DFT results

Compound, Case, Method, Remark, Quadrupole coupling C_Q of ⁷¹Ga [MHz]
amorphous InGaO_x (In/Ga = 1/5), "Ga atom (bonded to 5 O; 3.57 Å from the defect) at an O vacancy (charge +2; the missing O was bonded to 1 In and 2 Ga; nearest metals Ga at 2.5 Å, In at 2.7 Å, In at 3.4 Å, Ga at 3.6 Å and Ga at 3.7 Å)", LAK on r2SCAN geometries, such values missed their lab check; a learned potential made the glass; includes a lasting rearrangement of the glass, 11.2